DFT results

Crystal & Symmetry & System & Method & Size of cubic forces relative to harmonic forces in per cent for classical thermal motion & Percent 4-phonon contribution to τ⁻¹ of heat-carrying phonons & Coherence contribution to lattice thermal conductivity in percent \\
\hline
CaNb$_2$O$_{11}$P$_2$ & C2/c, No. 15 & at 300 K & r2SCAN meta-GGA & 13 & 11 & 24 \\
tungstenite (tungsten disulfide) & P6$_3$/mmc, No. 194 & at 600 K & r2SCAN+rVV10 & 16 & 10 & 0.00 \\
lead sesquioxide & P2$_1$/c, No. 14 & at 300 K & r2SCAN meta-GGA & 18 & 9 & 19 \\
Pt$_2$Se$_6$Sn & C2/m, No. 12 & at 600 K & r2SCAN+rVV10 & 22 & 11 & 1 \\